Simulation summary

1. H4SnNI3 (R3): r2SCAN+rVV10 E_form -0.60 eV atom⁻¹